{"compound": "Rh₂IrCoMo₂Ta₂", "space_group": "Pmmm", "system": "1/1 superlattice", "method": "hybrid DFT (HSE06)", "formation energy from the elements [eV atom⁻¹]": -0.3}